Within HSE, Al on Hf's site next to W on Hf's site in HfZrO4 (space group Pc) (polar orthorhombic phase, Hf and Zr in alternate (001) planes, charge -2, spin 3/2, about C1 symmetry, nucleus: O with 1 Zr at 2.11 Å, 1 W at 2.13 Å and 1 Hf at 2.14 Å, 2.13 Å from the atom with the most spin) is found to have an isotropic ¹⁷O hyperfine coupling a of 1.89 MHz, an axial ¹⁷O hyperfine coupling b (A∥ = a + 2b) of 1.65 MHz, a net spin on the atom (in its Voronoi cell) of 0.094 electrons, a net s spin on the atom (in its PAW sphere) of -0.001 electrons and a net p spin on the atom (in its PAW sphere) of 0.017 electrons. Within r²SCAN on HSE06 geometries, a Co-on-Ti substitution (Co(Ti)) in antiferrodistortive STO (charge 0, spin 1/2, about C1 symmetry, nucleus: O with 1 Co at 1.91 Å, 1 Ti at 1.98 Å and 4 Sr at 2.66 to 2.77 Å, 1.91 Å from the atom with the most spin) (remark: some of the distortion may be the host's own; in a test radical the isotropic part was over 25% off the all-electron value) is found to have an isotropic ¹⁷O hyperfine coupling a of 1.98 MHz and an axial ¹⁷O hyperfine coupling b (A∥ = a + 2b) of 4.97 MHz. Within r²SCAN on HSE06 geometries, a defect pair of a S-on-O substitution and a P-on-Si substitution (S(O)–P(Si)) in low quartz (silicon dioxide) (charge 0, spin 1/2, about C1 symmetry, nucleus: O with 1 P at 1.59 Å and 1 Si at 1.63 Å, 1.59 Å from the atom with the most spin) (remark: this charge is never the stable one; in a test radical the isotropic part was over 25% off the all-electron value) is found to have an isotropic ¹⁷O hyperfine coupling a of -23.6 MHz and an axial ¹⁷O hyperfine coupling b (A∥ = a + 2b) of -2.25 MHz. A defect pair of a Sc-on-Hf substitution and a Sc-on-Hf substitution (Sc(Hf)–Sc(Hf)) in monoclinic hafnia (space group P2_1/c, no. 14) (charge -1, spin 1/2, about C1 symmetry, nucleus: O with 2 Hf at 2.02 to 2.11 Å and 1 Sc at 2.06 Å, 2.77 Å from the atom with the most spin) was studied in HSE (remark: this charge is never the stable one), where its isotropic ¹⁷O hyperfine coupling a equals -5.64 MHz, its axial ¹⁷O hyperfine coupling b (A∥ = a + 2b) equals -4.96 MHz, its quadrupole coupling eQVzz/h of ¹⁷O equals 0.64 MHz, its field-gradient asymmetry η equals 0.20, its net spin on the atom (in its Voronoi cell) equals 0.027 electrons and its net s spin on the atom (in its PAW sphere) equals 0.001 electrons. A defect pair of a vacancy on the Ga sublattice and a Ca-on-Ga substitution (V(Ga)–Ca(Ga)) in monoclinic gallium(III) oxide (charge -1, spin 1/2, on the Ga site with 4 O at a mean 1.84 Å and the Ga site with 6 O at a mean 2.00 Å, about C1 symmetry, nucleus: O with 1 O at 1.30 Å and 1 Ga at 1.97 Å, 1.3 Å from the atom with the most spin) was studied in r²SCAN on HSE06 geometries (remark: in a test radical the isotropic part was over 25% off the all-electron value), where its isotropic ¹⁷O hyperfine coupling a equals -64.7 MHz and its axial ¹⁷O hyperfine coupling b (A∥ = a + 2b) equals -80.8 MHz. Within HSE, a defect pair of a La-on-Al substitution and a C-on-O substitution (La(Al)–C(O)) in α-aluminum oxide (charge +1, spin 1/2, about C1 symmetry, nucleus: O with 1 C at 1.45 Å and 2 Al at 1.86 to 1.98 Å, 1.45 Å from the atom with the most spin) (remark: this charge is never the stable one) is found to have an isotropic ¹⁷O hyperfine coupling a of -7.75 MHz, an axial ¹⁷O hyperfine coupling b (A∥ = a + 2b) of -11.9 MHz, a quadrupole coupling eQVzz/h of ¹⁷O of -8.53 MHz, a field-gradient asymmetry η of 0.81, a net spin on the atom (in its Voronoi cell) of 0.063 electrons and a net s spin on the atom (in its PAW sphere) of 0.001 electrons. A defect pair of antisite Si on the Hf sublattice and antisite Si on the Hf sublattice (Si(Hf)–Si(Hf)) in HfSiO4 (hafnium orthosilicate) (space group I4_1/amd, no. 141) (charge -1, spin 1/2, about C1 symmetry, nucleus: O with 2 Si at 1.68 to 1.79 Å and 1 Hf at 2.27 Å, 1.79 Å from the atom with the most spin) was studied in PBEsol on HSE06 geometries (remark: this charge is never the stable one), where its isotropic ¹⁷O hyperfine coupling a equals -30.7 MHz, its axial ¹⁷O hyperfine coupling b (A∥ = a + 2b) equals -8.26 MHz, its quadrupole coupling eQVzz/h of ¹⁷O equals 4.35 MHz and its net spin on the atom (in its Voronoi cell) equals 0.051 electrons. Within HSE, a defect pair of a Ti-on-Mg substitution and a Na-on-Mg substitution (Ti(Mg)–Na(Mg)) in MgO (magnesia) (space group Fm-3m, no. 225) (charge -1, spin 1, about C2v symmetry, nucleus: O with 4 Mg at 2.01 to 2.10 Å, 1 Ti at 2.13 Å and 1 Na at 2.23 Å, 2.13 Å from the atom with the most spin, mean of 2 alike) is found to have an isotropic ¹⁷O hyperfine coupling a of 1.60 MHz, an axial ¹⁷O hyperfine coupling b (A∥ = a + 2b) of -2.08 MHz, a quadrupole coupling eQVzz/h of ¹⁷O of 0.78 MHz, a field-gradient asymmetry η of 0.63, a net spin on the atom (in its Voronoi cell) of 0.033 electrons and a net p spin on the atom (in its PAW sphere) of 0.005 electrons.